{"compound": "an O vacancy with added NH near the interface of amorphous SiO2 on amorphous InGaZnO4", "system": "5.6 Å into the amorphous SiO2 from interface 1", "method": "HISS", "remark": "one site in one model; not checked against measurements", "binding energy (positive if bound) relative to a free NH radical (charge +2 before and after) [eV]": 1.30, "binding energy (positive if bound) relative to a free NH radical (charge +1 before and after) [eV]": 4.21, "binding energy (positive if bound) relative to a free NH radical (charge 0 before and after) [eV]": 6.68, "binding energy (positive if bound) relative to a free NH radical (Fermi level at the VBM of amorphous InGaZnO4) [eV]": 1.30, "binding energy (positive if bound) relative to a free NH radical (Fermi level at mid-gap of amorphous InGaZnO4) [eV]": 2.02, "binding energy (positive if bound) relative to a free NH radical (Fermi level at the CBM of amorphous InGaZnO4) [eV]": 5.37}
{"compound": "a-In–Ga–Zn–O with cation ratio In:Ga:Zn = 1:1:4", "system": "H atom (neighbours Zn at 1.80 Å (which has 3 O), Zn at 1.87 Å (4 O); nearest O at 2.13 and 2.31 Å) with the most spin in its sphere at an O vacancy holding two H (charge +1; as two H on metals; the missing O was bonded to 2 In and 2 Zn; nearest metals Zn at 2.0 Å, In at 2.0 Å, Zn at 2.2 Å, In at 2.9 Å and Ga at 3.0 Å)", "method": "r²SCAN", "remark": "a learned potential made the glass; the structure isn't a minimum in HSE06; this form is never the stable one in HSE06", "isotropic ¹H hyperfine coupling [MHz]": 730, "principal ¹H hyperfine value (smallest in size) [MHz]": 727, "principal ¹H hyperfine value (middle in size) [MHz]": 730, "principal ¹H hyperfine value (largest in size) [MHz]": 732}